compound & symmetry & system & method & result \\
\hline
Hf3Te4 & R-3m & - & vdW-DF-cx & density of states within about 0.2 eV of the Fermi energy 0.883 states/eV per atom \\
La4GeAsTe2 & P2/m & - & GGA-PBEsol & density of states within about 0.2 eV of the Fermi energy 0.336 states/eV per atom; GH 34.74 GPa; Young's modulus (Voigt–Reuss–Hill average) 87.97 GPa; polycrystalline Poisson's ratio ν (Hill average) 0.266; aggregate compressional wave velocity VP 4.117 km s⁻¹; aggregate shear-wave velocity VS 2.324 km s⁻¹ \\
Pd2BiTe & P-6m2 & +1.2% uniaxial strain along [1-100] & HSE & density of states within about 0.2 eV of the Fermi energy 0.385 states/eV per atom; mean magnitude of the group velocity on the Fermi surface 6.544 10⁵ m/s; ΔE vs. the undeformed cell 0.389 meV/atom; stress along the uniaxial loading direction (positive for tension) 0.587 GPa \\
Ni₆VSi & P4/mmm, tetragonal & +0.8% uniaxial strain along [100] & r²SCAN & density of states within about 0.2 eV of the Fermi energy 0.715 states/eV per atom; ΔE vs. the undeformed cell 0.376 meV/atom; stress along the uniaxial loading direction (positive for tension) 1.587 GPa \\
Cu₅MnAs & P4/mmm, tetragonal & at 10 GPa & SCAN+rVV10 & density of states within about 0.2 eV of the Fermi energy 0.425 states/eV per atom; spin polarization P close to the Fermi level -17.58 %; highest spin magnetic moment among all atomic sites 3.999 μ_B \\
ZnRu₅Hf₄ & P4/mmm, tetragonal & - & TASK & density of states within about 0.2 eV of the Fermi energy 0.301 states/eV per atom \\
NiCu2Sn4 & R-3m & - & GGA-PBEsol & density of states within about 0.2 eV of the Fermi energy 0.395 states/eV per atom \\
CoHgS₂ & P6₃/mmc, hexagonal & - & MS2 & density of states within about 0.2 eV of the Fermi energy 0.562 states/eV per atom \\
CuPd & P4/mmm, tetragonal & on the lattice of AuCu & mBEEF & density of states within about 0.2 eV of the Fermi energy 0.569 states/eV per atom; mean magnitude of the group velocity on the Fermi surface 5.504 10⁵ m/s \\
CuS & R3m, rhombohedral & - & r²SCAN & density of states within about 0.2 eV of the Fermi energy 0.790 states/eV per atom \\
Al₅Ni₃Pt₂ & C2/m, monoclinic & -1.5% biaxial strain in the (001) plane & r²SCAN & density of states within about 0.2 eV of the Fermi energy 0.368 states/eV per atom; ΔE vs. the undeformed cell 6.421 meV/atom; mean in-plane normal stress in the tension-positive convention -5.405 GPa \\
Cu₅Zn₂Ni & Pmmm, orthorhombic & - & r²SCAN & density of states within about 0.2 eV of the Fermi energy 0.349 states/eV per atom \\
CuLa₃ & Imm2, orthorhombic & - & BEEF-vdW & density of states within about 0.2 eV of the Fermi energy 1.236 states/eV per atom; mean magnitude of the group velocity on the Fermi surface 2.448 10⁵ m/s \\
PtTi₃Si₄ & Pm, monoclinic & - & r²SCAN & density of states within about 0.2 eV of the Fermi energy 0.559 states/eV per atom \\
Sn₂Te₃ & R3̄m, rhombohedral & - & LDA (VWN) & density of states within about 0.2 eV of the Fermi energy 0.541 states/eV per atom \\
Ga₃Y & Pm3̄m, cubic & on the lattice of YPt3 & DFT-LDA & density of states within about 0.2 eV of the Fermi energy 0.354 states/eV per atom; mean magnitude of the group velocity on the Fermi surface 8.142 10⁵ m/s \\